Be1 P4 Si2 Zn1 (#82) by G0W0 with spin-orbit coupling → computed energy gap 2.15 eV
Ir1 La2 O6 (#136) by r2SCAN → maximum magnetic moment on an individual atom 1.14 Bohr magnetons, μ$_{0M}$ 0.00 T, magnetic energy difference ΔE = E$_{other}$ − E$_{FM}$ (lowest-energy other order) -37 meV per magnetic atom
C1 Dy2 O1 (#15) by r2SCAN (remark: 4f moments left out) → net magnetic moment μ 0.00 μ_B/atom
Co1 Fe6 Ge1 (#166), double counting: fixed, bands: r2scan, kelvin: 600 by r2SCAN+DMFT at 600 K with a fixed double counting, paramagnetic, with an assumed rate for phonons → DMFT-calculated specific electrical resistance at 600 K 105 uOhm cm, Seebeck coefficient S at T = 600 K from dynamical mean-field theory 5.6 μV K⁻¹
Hf$_2$AlC MAX phase by PBEsol → shear modulus G 111 GPa, Young's modulus 264 GPa
Na2UTeO7 (Ama2) by r2SCAN's bands fitted to HSE06's (with spin-orbit coupling) → bandgap of the input band structure (HSE06 with SOC) 3.63 eV
Cr3 In1 Re2 Se8 (#166) by r2SCAN → density 6.90 g/cm^3, formation energy with respect to competing phases 396 meV/atom, cohesive energy 3.71 eV atom⁻¹
Rh6 Si1 Tb2 (311) (#225) by r2SCAN → work function Φ 4.11 eV